Calculated properties

At the PBEsol ΔSCF on r2SCAN+rVV10 geometries level, a surface Al atom (bonded to 5 O, and to O of the adsorbate; 0.2 Å below the adsorbate-free surface's top heavy atom; Al-O 1.80 to 2.09 Å, Al-adsorbate O 1.85 Å) beside reacted acetylacetone (enol) (split into C5H7O2 (on Al) and H (on O)) on clean α-Al₂O₃(1-102) (adsorbed at an areal density of 0.82/nm²) (remark: other products may be lower) shows a core-level Al 2p3/2 binding-energy shift (relative to the substrate's own line) of -0.07 eV.

At the r2SCAN+rVV10 level, the band of the O-H stretch of hydrogen-bonded OH bonded to Si (the lower in wavenumber of 2 such; one mode per cell) at the reacting site after the step Ge-O-H* + Hf(NMe2)4 → Ge-O-Hf(NMe2)3* + HNMe2 (earlier: GeCl4 binds at O-H and loses Cl as HCl, then H2O replaces the grafted group's Cl with OH, releasing HCl (three times)) on hydroxylated (101) face of α-cristobalite SiO₂ with 4.9 OH nm⁻² present as single silanols (1.6 nm² surface cell) (remark: such values missed their lab check in r2SCAN+rVV10; the product may have lower forms; rough for a hydrogen-bonded group) shows an anharmonic wavenumber (Morse estimate) of 2876 cm-1.

According to r2SCAN ΔSCF on r2SCAN+rVV10 geometries, an N atom (in a molecule with no bond to the surface; bonded to 2 H and C) of intact adsorbed aniline on Ru(0001) with 1 ML of H in fcc sites (adsorbed at an areal density of 0.99/nm²) (remark: not checked against measurements) has a core-level N 1s binding-energy shift (relative to N bonded to 2 H and C in gaseous aniline, after adding the adsorbate-free surface's work function) of -1.27 eV, an initial-state part of the N 1s shift (relative to N bonded to 2 H and C in gaseous aniline, after adding the adsorbate-free surface's work function) of 0.77 eV and a final-state (screening) part of the N 1s shift (relative to N bonded to 2 H and C in gaseous aniline, after adding the adsorbate-free surface's work function) of -2.04 eV.

According to r2SCAN+rVV10, the band of the C-C stretch of CH3 bonded to C (mixed with the N-C stretch of CH2 bonded to C and N; the 3rd highest in wavenumber of 3 such; one mode per cell) at the reacting site after the step Hf(NEtMe)4 → Hf(NEtMe)3* + NEtMe* on bare beta-Si₃N₄ (0001) (1.5 nm² surface cell) (remark: not checked against measurements; the product may have lower forms) has an infrared intensity (per cell, field normal to the surface) of 11 km/mol.

At the HSE06 level, a complex of hydrogen with silicon-site phosphorus close to where Si₂N₂O meets (001)-oriented Si (3.5 angstroms inside the silicon from interface 1) (remark: one site in one model; shallow levels aren't counted) shows a stable charge with the Fermi level at the VBM of Si of 2 e and a stable charge with the Fermi level at the CBM of Si of 1 e.

At the RPBE on r2SCAN geometries level, the recoil ejection of Si(OH) from the surface of Si₀.₅Ge₀.₅(100) surface whose Si–Ge dimers bear OH at Si and H at Ge, zigzagging across the row (kick along the outward normal to the group Si(OH) as a whole, which has 2 Si-Ge and 1 Si-Si bonds to the surface and whose Si lies 2.13 Å below the highest atom, 1.22 nm² cell at 0 K) (remark: not checked against measurements) shows a frozen-atom removal energy (to take neutral Si(OH) far away with every atom frozen) of 5.09 eV.

At the HSE06 level, a vacancy of B in h-BN (P63/mmc) (net spin 2 μB at charge -1 and 1 μB at charge -2) (remark: such energies were too low in their lab check) shows a vertical emission energy if radiative (electron capture at charge -1) of 0.76 eV, a vertical photoionization energy (electron release from charge -2) of 3.03 eV, a vertical emission energy if radiative (hole capture at charge -2) of 2.51 eV and a vertical photoionization energy (hole release from charge -1) of 4.78 eV.

At the r2SCAN+rVV10 level, Pd_3 on bare wz-ZnO(10-10) (before reaction with the surface) (remark: this method missed its lab check) shows an energy of the heaped or upright form less the flat-lying form of 1.24 eV.